DFT results

harmonic transition-state theory on optB88-vdW//rev-vdW-DF2 gives the reaction Ru(cymene)(tmm)* + O* → Ru(cyclo[C(C(CH3)2)CHCHC(CH3)CHCH])(tmm)* + OH* on Ru(0001) precovered with 5.0 O per nm² (1.59 nm² cell, cymene: p-cymene, tmm: trimethylenemethane) (remark: the same calculation in rev-vdW-DF2 missed its lab check on clean surfaces' barriers; may be too fast, as any rise to the separated fragments isn't counted) a log10(kf/s⁻¹) at 200 °C, per site at unit coverages of 0.9, a log10(kf/s⁻¹) at 300 °C, per site at unit coverages of 3.3 and a log10(kf/s⁻¹) at 400 °C, per site at unit coverages of 5.0.
harmonic transition-state theory on rev-vdW-DF2 predicts that the decomposition of surface-bound Rh(CH2CHCH2)(CO)2 to surface-bound Rh(CH2CHCH)(CO)2 and H on Rh(211) with 7.5 coadsorbed CO per nm² (1.07 nm² cell) (remark: this method missed its lab check on clean surfaces' barriers; the layer rearranges into a higher form than its reference, and a lower one may exist; the barrier may be too high, as the path starts above the reactants' lowest state; may be too fast, as any rise to the separated fragments isn't counted) has a log10 of the forward rate constant in s⁻¹ at 200 °C of 5.0, a log10 of the forward rate constant in s⁻¹ at 300 °C of 6.4 and a log10 of the forward rate constant in s⁻¹ at 400 °C of 7.3.